formula & symmetry & functional & volume [Å³ per atom] \\
\hline
In$_2$Ga$_2$AsP$_3$ & P3m1 & PBEsol & 23.3 \\